Computed values

r2SCAN+SOC gives an orthorhombic La2SnSe5(1 0 0) slab [No. 55] (8.1 Å thick film) (remark: doubtful: it includes the strain energy of another functional's geometry) a surface energy γ of 0.3 J m⁻².